According to r²SCAN, an O-on-C substitution (OC) in Hf3NbCN2 [I4mm] (substituted fraction x = 1/5) (remark: doubtful) has a substitutional energy of -2.4 eV.
At the r2SCAN+SOC level, Ca substituting for K (site 1 of 2) in KSe [P-62m] (1 in 18) (remark: doubtful: it includes the strain energy of another functional's geometry) shows a substitutional energy of -1.3 eV.
According to BLYP+D3, a Ga-on-Hg substitution (GaHg) (site 2 of 2) in Cd4Hg2Se5Te [P3m1] (substituted fraction x = 1/6) (remark: doubtful: it includes the strain energy of another functional's geometry) has a substitutional energy of -0.7 eV.
According to BEEF-vdW, a Bi-on-Sb substitution (Bi_Sb) in Hf10VSnSb4 [C2] (substituted fraction x = 1/8) has a substitutional energy of 1.0 eV.
According to r2SCAN+SOC, a B-on-C substitution (BC) in HfZrCN [I-4m2] (substituted fraction x = 1/8) (remark: doubtful: it includes the strain energy of another functional's geometry) has a substitutional energy of 0.9 eV.
At the r2SCAN+SOC level, a Sc-on-Zr substitution (ScZr) (site 1 of 2) in Zr3Ta4C7 [C2/m] (substituted fraction x = 1/9) (remark: doubtful: it includes the strain energy of another functional's geometry) shows a substitutional energy of -0.1 eV.
At the TM level, Sn substituting for Ga in Y3GaS6 [Cmc21] (1 in 4) (remark: doubtful: it includes the strain energy of another functional's geometry) shows a substitutional energy of 1.6 eV.
At the GGA-PBEsol level, Mn substituting for Nb (6-fold site) in Nb2V2C3 [R3m] (1 in 8) shows a substitutional energy of 2.0 eV.